First-principles data

compound	space group	system	functional	remark	surface energy [J/m2]
Ag1 Cd2 In1 S4 (11-2) surface	Cm, monoclinic	-	r2SCAN+rVV10	-	0.58
La2Zn2O5	Pnma	(100) surface	r2SCAN	-	0.82
Cr4 Re1 (321) surface	I4/m, tetragonal	-	r2SCAN	-	3.05
Pd1 Tm1 Y1 (201) surface	Pnma, orthorhombic	-	r2SCAN	-	1.19
Cd3 Hg8 Te12 W1 (01-1) surface	P1, triclinic	-	r2SCAN+rVV10	perhaps lowered by a distortion	0.28
D019 ZrNi3 (20-21) surface	-	non-spin-polarized	PBEsol	-	2.46
Ge2 Ni4 Y1 (310) surface	P4_2/mnm, tetragonal	non-spin-polarized	r2SCAN	-	1.69
langbeinite-type Ba2Zr2Si3O12 (100) surface	-	-	r2SCAN	-	1.34
As1 Pr1 Te1 (111) surface	Pnma, orthorhombic	-	r2SCAN+rVV10	-	0.87
Al1 Cl8 W1 (110) surface	Cmcm, orthorhombic	-	r2SCAN	-	0.03
Sr2ZnP2	Cmc21	(011) surface	r2SCAN+rVV10	may be polar	0.91
C6H18B10O2 (010) surface	P-1, triclinic	-	r2SCAN+rVV10	-	0.12